Simulation summary

[r²SCAN+rVV10] 1T-TiSe2 [P-3m1], dilute S solute (remark: it replaces Se; with a chemical potential of -0.87 eV for the replaced atom): ΔH_sol (elemental solute reference) = -1.17 eV
[r2SCAN] ZrNiBi [F-43m], dilute Te solute (remark: it replaces Bi; with a chemical potential of -0.38 eV for the replaced atom): ΔH_sol (elemental solute reference) = -0.81 eV
[r2SCAN] CaF2-type nickel disilicide, dilute As impurity (remark: it replaces Si; with a chemical potential of -0.1 eV for the replaced atom): ΔH_sol (elemental solute reference) = 0.81 eV
[r2SCAN] ScMnGe [P-62m], dilute Ga solute (remark: it replaces Ge; with a chemical potential of -1.44 eV for the replaced atom): ΔH_sol (elemental solute reference) = -1.14 eV
[r2SCAN] orthorhombic Ti₄BN₂ [Cmcm], dilute substitutional O on the N site (O(N)) (remark: with a chemical potential of -3.64 eV for the replaced atom): ΔH_sol (elemental solute reference) = -5.22 eV
[r2SCAN] fcc Ir [Fm-3m], dilute In solute (remark: it replaces Ir): ΔH_sol (elemental solute reference) = 0.44 eV, ΔH_sol at saturation = 0.86 eV, volume change of the host lattice = 4.6 Å³ per solute atom, strongest impurity–vacancy binding energy (vacancy on a neighbouring site) = 0.19 eV
[r2SCAN] D03 TaW₃, dilute Fe impurity (remark: it replaces W; with a chemical potential of -0.03 eV for the replaced atom): ΔH_sol (elemental solute reference) = 0.97 eV
[r2SCAN] B20 cobalt monosilicide, dilute La impurity (remark: it replaces Si; with a chemical potential of -0.96 eV for the replaced atom): ΔH_sol (elemental solute reference) = 4.99 eV
[r2SCAN] Ti7TaN8 [Fm-3m], dilute Zr solute (remark: it replaces Ta; with a chemical potential of -1.56 eV for the replaced atom): ΔH_sol (elemental solute reference) = -2.70 eV
[r2SCAN] orthorhombic ruthenium diboride [Pmmn], dilute Te impurity (remark: it replaces B; with a chemical potential of -0.09 eV for the replaced atom): ΔH_sol (elemental solute reference) = 7.01 eV
[r2SCAN] Sr2CoScAsO3 [P4/nmm], dilute Mg solute (remark: it replaces Sc; with a chemical potential of -4.69 eV for the replaced atom): ΔH_sol (elemental solute reference) = -2.35 eV
[r2SCAN] orthorhombic dinickel silicide, dilute Mo impurity (remark: it replaces Ni; with a chemical potential of -0.64 eV for the replaced atom): ΔH_sol (elemental solute reference) = 0.32 eV
[r²SCAN+rVV10] Bi [C2/m], dilute Ga solute (remark: it replaces Bi): ΔH_sol (elemental solute reference) = 0.46 eV, volume change of the host lattice = -8.6 Å³ per solute atom
[r2SCAN] Rh2Al5 [P63/mmc], dilute Sc solute (remark: it replaces Al; with a chemical potential of -0.3 eV for the replaced atom): ΔH_sol (elemental solute reference) = -0.44 eV
[r2SCAN] rock-salt yttrium arsenide, dilute Sn impurity (remark: it replaces As; with a chemical potential of -3.63 eV for the replaced atom): ΔH_sol (elemental solute reference) = -0.72 eV
[r2SCAN] tetragonal Nb₃Si (niobium silicide) [I4̄], dilute Ti impurity (remark: it replaces Nb; with a chemical potential of 0.0 eV for the replaced atom): ΔH_sol (elemental solute reference) = -0.22 eV